crystal, symmetry, system, theory, result
LiCaAg, "Pnma, no. 62", "wavelength: 350, thickness: 10", PBEsol, smallest principal value of ħω_p 3.87 eV; median-to-maximum ratio of the plasma frequencies along the three principal axes 0.91; energy width ΔE of the transparent range above the lowest plasmon resonance 0.00 eV; spectral reflectance at 350 nm 48 %; plasmonic FOM (−Re ε/Im ε) at 350 nm 0.95; color coordinate L* 90
AgO, P2/m, -, r2SCAN, magnetic moment per atom 0.04 μB/atom
Hg₃Al₂S₂Br₄, "P1̄, no. 2", -, HSE06, calculated electronic band gap 2.99 eV
CdSb2S3Br2, P21/m, -, r2SCAN+D4, magnetic moment per atom 0.00 μB/atom